LaZnAl in P-6m2
functional: HSE06 hybrid DFT
volume: 24.1 Å³ per atom

ordered Ga0.25Al0.75As in Pmm2, #25
functional: DFT-LDA
formation energy: -0.45 eV per atom

pyrite-type SiN2, -2% [111] uniaxial strain
functional: N12
volume: 7.0 Å³ per atom

SrBi2O4 in R-3m, #166, +3% [11-20] uniaxial strain
functional: rVV10
lattice constant c: 29.47 Å
density: 6.815 g/cm³
mean distance to the nearest neighbour: 2.199 Å
shortest distance from Sr to its first shell of neighbours: 2.556 Å
longest distance from Sr to its first shell of neighbours: 2.599 Å
mean transverse strain: -1.318 %
measured: unstrained SrBi2O4 (C2/m): density 7.392 g/cm³ (from XRD lattice parameters)

zinc metagermanate in Amm2, #38, +2% [010] uniaxial strain
functional: DFT-LDA
computed band gap: 1.45 eV

IrCo2Al3 in Cmmm, #65
functional: DFT (PBEsol)
bulk modulus: 210 GPa

In6WO12 in R-3, +3% biaxial strain in the (0001) plane, other dimensions held
functional: PET-OMAD-S+D3(BJ) (machine-learned potential)
energy relative to the unstrained cell: 22.80 meV/atom
mean in-plane stress, positive in tension: 9.271 GPa

Ti4TaCo5 in P4/mmm, #123
functional: PBEsol+DMFT
largest lasting moment of a d shell in the paramagnet: 0.431 μB
largest instantaneous moment of a d shell: 1.626 μB
mass enhancement of the quasiparticles: 1.498